With HSE06 ΔSCF on r2SCAN+rVV10 geometries, we obtain for a surface Hf atom (bonded to 6 O, and to F of the adsorbate; 1.1 Å below the adsorbate-free surface's top heavy atom) beside intact adsorbed hexafluoroacetylacetone (enol) on bare monoclinic HfO2(-111) (coverage 0.76 per nm²) (remark: its lab check passed, but had no case like this; at best metastable, as a reacted form is lower; less sure for a transition metal in a compound) a Hf 4f7/2 core-level shift with respect to the substrate line of 0.18 eV.